[r²SCAN] SnZn₃Y₄ (space group R3̄m): C11 = 128 GPa, C12 = 42.6 GPa, C13 = 32.5 GPa, C33 = 121 GPa, C44 = 33.4 GPa, C14 = -14.9 GPa
[r²SCAN+rVV10] ThCu₂Ba₂Se₅ (space group C2/m): C11 = 69.5 GPa, C12 = 37.9 GPa, C13 = 37.7 GPa, C22 = 104 GPa, C23 = 21.3 GPa, C33 = 83.6 GPa
[r²SCAN] SnSrSi (space group C2/m): C46 = 2.5 GPa
[r²SCAN+U] Ca2WMoO6 (space group C2/m): C46 = -31.0 GPa